YMn3Ge2 in P6_3/mmc, hexagonal by r²SCAN + SOC => MAE/V 0.54 MJ/m³, μ₀H_K 4.3 T
rutile tin dioxide, Gd_Sn, in the growth regime where the defect forms most readily by r²SCAN with HSE06 band edges (remark: further charges may be stable) => defect formation energy E^f for a mid-gap Fermi level 2.71 eV
ScAuGa2 in P4/mmm, tetragonal, 197Au Mössbauer spectrum by r2SCAN meta-GGA => quadrupole splitting ΔEQ of Au 0.39 mm/s, Au-site Vzz 3.66 ×10²¹ V/m², η of the EFG at Au 0.00
Ni2VS3 in P2_1/m, monoclinic by r²SCAN + SOC => orbital moment μL of V for spins parallel to [0.17 0 1] -0.002 μB
SrHg2 in P6/mmm, hexagonal by r2SCAN meta-GGA => Hg-site Vzz 36.9 ×10²¹ V/m², η of the EFG at Hg 0.00
Bi3NiMn2O9 in C2/c, monoclinic by HSE06 hybrid DFT => max abs(m) in Mn atomic spheres 3.36 μB, max abs(m) in Ni atomic spheres 1.70 μB
MgCd4Te5 in R3m, rhombohedral by r²SCAN+rVV10 => √⟨u²⟩ per Cartesian component for Mg at 0 K 0.064 angstrom, √⟨u²⟩ per Cartesian component for Cd at 0 K 0.049 angstrom, √⟨u²⟩ per Cartesian component for Te at 0 K 0.044 angstrom
Y2HfO5 in Cmcm, holes by HSE06 + SOC => highest power factor normalised by the relaxation time at 600 K 27 ×10¹⁰ W/(m K² s), highest power factor normalised by the relaxation time at 900 K 33 ×10¹⁰ W/(m K² s)
ZrIrAs in Imm2, orthorhombic by r2SCAN meta-GGA => Ir-site Vzz 10.5 ×10²¹ V/m², η of the EFG at Ir 0.27, unsigned quadrupole coupling constant (QCC) of Ir 207 MHz, highest ν_NQR(Ir) 105 MHz
MnIr4CuGa2 in P4/mmm, tetragonal by r²SCAN + SOC => Mn orbital moment for magnetization along the b axis 0.066 μB, Ir orbital moment for magnetization along the b axis -0.014 μB, local orbital moment on Ir for spin quantisation along the c axis -0.010 μB
pauflerite (vanadyl sulfate), at a temperature of 300 K by r²SCAN+U => percentage of the inverse lifetime of heat-carrying phonons due to four-phonon collisions 11, percent of lattice heat conduction due to interband phonon tunneling 10
BaZnTiSe4 in P4/nbm, tetragonal, holes by r²SCAN + SOC => highest power factor normalised by the relaxation time at 900 K 25 ×10¹⁰ W/(m K² s)
hexagonal RbMgF3 in P63/mmc, S on F's site, site 12k at 0.17 0.33 0.58, in the growth that favours it most by r²SCAN with HSE06 band edges (remark: further charges may be stable) => formation energy in the +2 charge state with the Fermi level at the valence band maximum -1.89 eV
MgAg2Au2 in C2/m by r2SCAN meta-GGA => Au-site Vzz -6.67 ×10²¹ V/m², η of the EFG at Au 0.81, unsigned quadrupole coupling constant (QCC) of Au 88.3 MHz, highest ν_NQR(Au) 48.7 MHz
K2Os(OH)6 in P-1, triclinic by HSE06 hybrid DFT => computed energy band gap 2.3 eV
rhombohedral lanthanum aluminate in R-3c, rhombohedral, Ca_La-Sr_La complex by HSE06 hybrid DFT (remark: the host may rearrange around Ca_La–Sr_La(+1); a lower state of Ca_La–Sr_La(+1) may be missing; the host may rearrange around Ca_La–Sr_La(0)) => charge-state transition level (+/0) referenced to the VBM 0.15 eV, charge-state transition level (+/0) under the CBM 5.31 eV
C12H14IN6O2S in P-1, triclinic by r²SCAN+rVV10 => energy above the hull (EAH) 181 meV/atom, cohesive energy 4.75 eV per atom, ρ 1.90 g/cm^3, formation energy with SOC -0.188 eV per atom
MgIrZnSi in P6_3mc, hexagonal by r2SCAN meta-GGA => Ir-site Vzz -4.13 ×10²¹ V/m², η of the EFG at Ir 0.00
RuIr2Ga4 in I4/mmm, tetragonal, 193Ir Mössbauer spectrum by r2SCAN meta-GGA => quadrupole splitting ΔEQ of Ir -1.07 mm/s, Ir-site Vzz -6.82 ×10²¹ V/m², η of the EFG at Ir 0.33
CaSn4Te5 in Immm, orthorhombic by r²SCAN + SOC (remark: The undoped crystal's own electrons and holes change the coefficient by 10 μV/K or more up to 10¹⁸ per cm³ at 600 K and up to 10¹⁹ at 900 K, and the second set's often at heavier doping and lower temperature too. Those values hang on the gap, and on giving electrons and holes the same relaxation time. r2SCAN usually makes a gap too narrow. HSE06 gives these bands a gap of 0.40 eV) => intrinsic Seebeck coefficient along the b axis at 600 K -19 μV/K, intrinsic Seebeck coefficient along the b axis at 900 K -15 μV/K
HgCdTe2 in P-4m2, Hg vacancy by HSE06 hybrid DFT (remark: further charges may be stable) => charge-state transition level (2+/0) referenced to the VBM 0.00 eV, charge-state transition level (2+/0) under the CBM 0.72 eV
non-crystalline Ge26As19Sb14Se41 by r²SCAN with HSE06's shift (remark: a learned potential made the glass; this method failed a lab check: Tauc gap, between like materials) => computed Tauc bandgap Eg 0.947 eV
SrOs2O8 in C2/m, monoclinic by r²SCAN+rVV10 => unsigned quadrupole coupling constant (QCC) of Os 214 MHz, highest ν_NQR(Os) 107 MHz
V6MnRu in Amm2, orthorhombic by r2SCAN meta-GGA => elastic constant C44 34.1 GPa, elastic constant C66 36.5 GPa
Ni9GaAl2 in P4/mmm, tetragonal by r²SCAN + SOC => MAE/V -0.0030 MJ/m³
Ba2SrGa2 in P-3m1, trigonal by r2SCAN meta-GGA => Ga-site Vzz -1.05 ×10²¹ V/m², η of the EFG at Ga 0.00, unsigned quadrupole coupling constant (QCC) of Ga 4.34 MHz, highest ν_NQR(Ga) 2.17 MHz
Pt2Ge3 in Pnma, orthorhombic, electrons by r²SCAN + SOC (remark: The undoped crystal's own electrons and holes change the coefficient by 10 μV/K or more up to 10²¹ per cm³ at 300 K, up to 10²¹ at 600 K and up to 10²¹ at 900 K, and the second set's often at heavier doping and lower temperature too. Those values hang on the overlap, and on giving electrons and holes the same relaxation time) => highest power factor normalised by the relaxation time at 300 K 0.37 ×10¹⁰ W/(m K² s), highest power factor normalised by the relaxation time at 600 K 0.61 ×10¹⁰ W/(m K² s)
Y3Zn3Ge in Imm2, orthorhombic by r2SCAN meta-GGA => Néel transition temperature 87 K
Y4AuC2 in Cmcm, orthorhombic, 197Au Mössbauer spectrum by r2SCAN meta-GGA => quadrupole splitting ΔEQ of Au -1.68 mm/s, Au-site Vzz -14.2 ×10²¹ V/m², η of the EFG at Au 0.84
C26H22Bi2Br6S4 in P-1, triclinic by r²SCAN+rVV10 shifted to the HSE06 gap => Abbe number (νd) 3.8
In3Ga in Pmmn, orthorhombic by r2SCAN meta-GGA => energy above the hull (EAH) 51 meV/atom
TaPd3Au in C2/m, monoclinic by r2SCAN meta-GGA => unsigned quadrupole coupling constant (QCC) of Au 111 MHz, highest ν_NQR(Au) 60.9 MHz